First-principles data

rhodium palladium zinc telluride Rh6Pd2Zn6Te (P-4m2) by r²SCAN => formation energy -0.40 eV per atom
Sr2Ge5N8 (Cc) by PBEsol => density 5.03 g/cm³
Ag2BeSiO4 (Pc), neutral v_O center, under oxygen-rich conditions by r²SCAN => formation energy 4.33 eV
Bi2MgTe4 (Cmc21), (130) surface by r2SCAN+rVV10 => surface energy 0.42 J/m²
RbK2NaMg6Sn2O12 (C2/m) by r²SCAN => net magnetic moment 0.00 μB per atom
potassium scandium oxide KSc5O2 (P-6m2) by r²SCAN => formation energy -1.45 eV per atom
sodium gallium antimonide Na3Ga3Sb4 (I-43d) by r²SCAN => volume 24.9 Å³ per atom
Sn6Sb4OTe (Cm) by r²SCAN => bulk modulus 37 GPa
LiIrAl2 (Fm-3m), (221) surface by r²SCAN => surface energy 1.46 J/m²
BaSi(BO3)2 (R-3c) by r²SCAN => hole self-trapping energy 0.77 eV, depth of the self-trapped hole's level 2.08 eV
Al4Mo2O9 (C2/m) by r2SCAN+U => density 4.58 g/cm³, energy above competing phases 42 meV/atom
IrOsSbTeS2 (P2_1), neutral v_Te center, under tellurium-rich conditions by r2SCAN+rVV10 => formation energy 4.64 eV
Sr2GeNbO6 (Fm-3m), nonmagnetic calculation by r²SCAN => formation energy -2.71 eV per atom
W2NiPt3 (Cm) by r²SCAN => shear modulus 133 GPa, Young's modulus 348 GPa
sodium niobium nitride NaNbN2 (C2/c) by r²SCAN => net magnetic moment 0.00 μB per atom
strontium platinum carbide SrPtC4 (P6/mmm) by r²SCAN => bulk modulus 101 GPa
Sc-Ti-Al compound ScTi2Al3 (Cmmm) by PBEsol => formation energy -0.38 eV per atom
Al3SbTe2(11-20) surface (P3m1) by r2SCAN+rVV10 => surface energy 0.64 J/m²
ordered NiTe1.5Se0.5 (P6_3mc) by r2SCAN+rVV10 => density 7.40 g/cm³, energy above competing phases 26 meV/atom, cohesive energy 3.58 eV/atom, states at Fermi level 0.49 per eV per atom
β-GeS2 (P21/c), (001) surface by r2SCAN+rVV10 => surface energy 0.10 J/m²
lanthanum aluminum ruthenium oxide La2AlRuO6 (P2_1/c), (1 1 -2) surface by r²SCAN (remark: perhaps lowered by a distortion) => surface energy 1.39 J/m²
La2NS (R-3m) by PBEsol => formation energy -1.83 eV per atom
Ba3CaMgSi2N6 (Cc) by HSE06 => calculated least direct gap 2.97 eV, calculated band gap with spin-orbit coupling 2.86 eV
BeAl2O4 (Pnma), interstitial Na by the study of a defect (r2SCAN, against HSE06's band edges, with one trapped carrier's self-interaction removed) => defect's formation energy in mid-gap, under the growth that favours it 3.34 eV, mid-gap cost of interstitial Na from its element 3.19 eV
lutetium oxyselenide (P-3m1) by r²SCAN => formation energy -3.35 eV per atom
rubidium antimonide RbSb (P2_1/c) by r2SCAN+rVV10 => bulk modulus 16 GPa
willemite-type zinc germanate by r2SCAN+rVV10 => shear modulus 28 GPa, Young's modulus 78 GPa
Tb3AsSe3 (I4_132) by r2SCAN+rVV10 (remark: 4f moments left out) => net magnetic moment 0.00 μB per atom
sodium tin iodide NaSn2I5 (Cmcm) by r²SCAN => bulk modulus 11 GPa
calcium gallium aluminum oxide Ca4Ga7AlO16 (Pm) by r²SCAN => binding energy of a hydrogen-like donor 30.25 meV, orbital radius of a hydrogen-like donor 16.9 Å, static permittivity that screens a point charge 14.0
Sr17O16(O2) (P-6m2) by r2SCAN, with faces that a learned potential relaxed and DFT didn't => formation energy of a 5 nm particle, from slabs that a learned potential relaxed and DFT didn't -2.620 eV per atom
cesium lithium iodide CsLi2I3 (Cmcm) by r2SCAN+rVV10 => calculated band gap 4.69 eV